Task: estimate the r2SCAN result for the recoil ejection of TiF2 from the surface of initially bare TiN(100), then modified (N replaced by 3 F: 1.4 per nm²) (kick along the outward normal to the group TiF2 as a whole with ligands that it shared with its neighbours, which has 4 Ti-N and 4 F-Ti bonds to the surface and whose Ti lies 1.79 Å below the highest atom, 0.71 nm² cell at 0 K).
Answer: average QTAIM charge of the Ti atoms directly bonded to it before the impulse 1.80 e